Calculated properties

| crystal | symmetry | functional | theoretical energy gap [eV] | experiment |
|---|---|---|---|---|
| S₆Sn₂Zr | P3̄m1, No. 164 | DFT (r2SCAN) | 1.45 | - |
| Ga₂InSe₃ | C2/c, No. 15 | r2SCAN+rVV10 | 1.21 | - |
| Cu₅I₆Li | P3m1, No. 156 | hybrid DFT (HSE06) | 3.10 | - |
| N₃NaSn₂ | Cmc2₁, No. 36 | r2SCAN+rVV10 | 1.16 | - |
| calcium dibromide | P3̄m1, No. 164 | hybrid DFT (HSE06) | 5.76 | - |
| Ga₂PbS₄ | I4, No. 79 | hybrid DFT (HSE06) | 3.14 | Ga2PbS4 (orthorhombic, Fddd): band gap 2.67 eV |
| BrCsF₂ | P4/mmm, No. 123 | hybrid DFT (HSE06) | 4.05 | - |
| N₄SrTa₂ | P2/c, No. 13 | hybrid DFT (HSE06) | 2.29 | - |